## yttrium gallium nitride (YGa3N4) (space group No. 25)
AM05 results
theoretical band-gap energy: 1.43 eV

## manganese gallium tin silicide (Mn6Ga2SnSi3) (space group No. 65)
MACE-MPA-0 (machine-learned potential) results
average volume per atom: 13.1 Å³/atom

## WPd2Ag (space group P4/mmm), +0.75% biaxial strain in the (001) plane
GGA-PBEsol results
remark: without LO-TO splitting
highest-frequency Γ mode without LO–TO splitting: 213 1/cm

## YAsO2S (space group No. 156)
MACE-MPA-0+D3(BJ) (machine-learned potential) results
remark: without LO-TO splitting
highest-frequency Γ mode without LO–TO splitting: 485 1/cm

## barium rhodium niobium oxide (Ba2RhNbO6) (space group No. 225)
PET-OMAD-S (machine-learned potential) results
remark: without LO-TO splitting
highest-frequency Γ mode without LO–TO splitting: 756 1/cm

## MgCd7SSe7 (space group No. 156)
r²SCAN results
formation energy per atom: -0.86 eV/atom

## Mg-Ag-Cu compound MgAg2Cu (space group No. 139), +1.2% biaxial strain in the (110) plane
PET-OMAD-S (machine-learned potential) results
energy difference ΔE with respect to the unstrained lattice: 2.132 meV/atom
average in-plane stress (σ_xx + σ_yy)/2 (tensile > 0): 1.831 GPa

## Ir-Ni compound IrNi (space group No. 166)
GGA-PBEsol results
average volume per atom: 12.5 Å³/atom

## YCo2Si2 (space group I4/mmm)
GGA-PBEsol results
D(E) averaged from about 0.2 eV below to about 0.2 eV above E_F: 0.560 states/eV per atom
direction-averaged Drude plasma frequency: 3.974 eV
ab-plane unscreened plasma frequency: 3.443 eV
free-carrier plasma energy in the c direction: 4.866 eV
direction-averaged ρλ: 13.84 10⁻¹⁶ Ω m²
ρλ figure of merit for basal-plane transport: 16.33 10⁻¹⁶ Ω m²

## SnZr2Se3S3 (space group No. 1)
rVV10 results
average volume per atom: 25.3 Å³/atom

## RuAsTe (space group No. 14)
HSE results
average volume per atom: 19.5 Å³/atom

## HfIrCu (space group Cmcm), +1.6% biaxial strain in the (010) plane, other dimensions held
HSE results
lowest optical phonon frequency at Γ (imaginary shown as negative): 80.52 1/cm